First-principles data

Compound & Symmetry & System & Method & WF [eV] \\
\hline
HfZr2Ge & P42/n & (210) surface & r2SCAN meta-GGA & 3.73 \\
Co$_{15}$Ge$_{4}$Si$_{26}$ (001) surface & C2/m & spin-restricted & r2SCAN meta-GGA & 5.01 \\